Calculated properties

r2SCAN+rVV10 run on HgInAsSe in R3m, at 300 K finished: κL = 1.5 W m-1 K-1, lattice thermal conductivity κl in the absence of isotopic disorder = 1.5 W m-1 K-1, phonon thermal conductivity κph in grains of size 100 nm = 1.2 W m-1 K-1, lattice thermal diffusivity αL = 1.1 mm²/s, ρc_v = 1.40 MJ/(m³ K), heat-capacity-weighted anharmonic linewidth (% of frequency) = 4.3
r2SCAN+U run on MnPtTeO6 in P-31c, at a temperature of 600 K finished: κL,a = 7.7 W m-1 K-1, κph ∥ b = 7.7 W m-1 K-1, κ_lat (c axis) = 2.7 W m-1 K-1